Simulation summary

| crystal | functional | remark | log10 of the permeation rate per pore in s⁻¹ from the gas at 1 bar and 25 °C | log10 of the permeation rate per pore in s⁻¹ from the gas at 1 bar and 400 °C |
|---|---|---|---|---|
| one NH3 molecule on a substrate-free single-layer h-BN nanosheet with a triangular N-centered tetravacancy lined by 6 O atoms in place of the original rim atoms | transition-state theory on HSE06-D3(BJ) on r2SCAN+rVV10 geometries | not checked against measurements; rough, by a factor of ten or more; no tunnelling | -15.4 | -4.3 |